a free-standing (011) slab of polar orthorhombic (Pca21) ZrO₂ with 8 cation layers (3 adsorbed H₂O per face in a 38 Å² cell, negative face given 1 H⁺ taken from the positive face, polar direction c) was studied in r2SCAN+rVV10 (remark: not checked against measurements; some molecules are loosely bound and turn easily; sensitive to the arrangement of H), where its vacuum level of the positively polarized surface relative to the negatively polarized surface equals -0.22 eV.

Within LDA on r2SCAN+rVV10 geometries, a free-standing (101) slab of polar orthorhombic (Pca21) Hf₀.₅Zr₀.₅O₂ with 4 cation layers (polar axis along c, alternating Hf and Zr planes, 1 OH⁻ adsorbed on the positive surface and 1 H⁺ on the negative surface per 37 Å² cell) (remark: not checked against measurements; sensitive to the arrangement of H) is found to have a vacuum level of the positively polarized surface relative to the negatively polarized surface of -0.28 eV.

a free-standing (011) film of 8 cation layers cut from polar orthorhombic (Pca21) HfO2 (polar axis c, with 1 HCl taken up on each face per 37 Å² cell) was studied in LDA on r2SCAN+rVV10 geometries (remark: not checked against measurements; it may have no barrier to the lower form; sensitive to the arrangement of H; only metastable), where its vacuum level of the positively polarized surface relative to the negatively polarized surface equals -2.10 eV.